[DFT-r2SCAN] In12 Mg2 Sn5 [C2/m]: number of electrons in occupied 5p states per Sn atom = 2.4, centroid of the occupied Sn 5p PDOS (E_F = 0) = -2.82 eV
[DFT-r2SCAN] Ag1 Pt9 Rh2 [P4/mmm]: number of electrons in occupied 4d states per Rh atom = 8.2, centroid of the occupied Rh 4d PDOS (E_F = 0) = -2.72 eV, number of electrons in occupied 5d states per Pt atom = 8.9, centroid of the occupied Pt 5d PDOS (E_F = 0) = -3.41 eV, number of electrons in occupied 4d states per Ag atom = 9.8, centroid of the occupied Ag 4d PDOS (E_F = 0) = -4.42 eV
[DFT-r2SCAN] Ga4 Mg1 Rh2 [P4₂/mnm]: number of electrons in occupied 4d states per Rh atom = 8.5, centroid of the occupied Rh 4d PDOS (E_F = 0) = -2.89 eV, number of electrons in occupied 4s states per Ga atom = 1.1, centroid of the occupied Ga 4s PDOS (E_F = 0) = -6.45 eV, number of electrons in occupied 4p states per Ga atom = 2.1, centroid of the occupied Ga 4p PDOS (E_F = 0) = -3.92 eV
[DFT-r2SCAN] Au6 Ca2 Zn3 [R-3c]: number of electrons in occupied 5d states per Au atom = 9.8, centroid of the occupied Au 5d PDOS (E_F = 0) = -4.77 eV, number of electrons in occupied 3d states per Zn atom = 10, centroid of the occupied Zn 3d PDOS (E_F = 0) = -7.73 eV